At the rev-vdW-DF2 level, surface decomposition of WOF₂* to WF₂* + O* on the Si termination of tetragonal-phase WSi₂(112) shows a breaking W-O bond distance at the TS of 2.74 angstrom, a ν‡ (magnitude of the imaginary frequency, fixed slab) of 55 1/cm, a Q_ads^TS (Bader, net) of -1.58 e and a ZPE difference between transition state and initial state of -0.01 eV.